First-principles data

compound  method  remark  bond dissociation energy (BDE) at 0 K [eV]
gas-phase dissociation Sc(SiMe3)Cl2 → Sc(SiMe3)Cl + Cl  PBE0-D3(BJ)//ωB97X-D3(BJ)  not checked against measurements  5.19
gas-phase dissociation Hf(OMe) → Hf + OCH3  CCSD(T)//ωB97X-D3(BJ)  not checked against measurements; an atom's spin-orbit lowering may be too small  5.33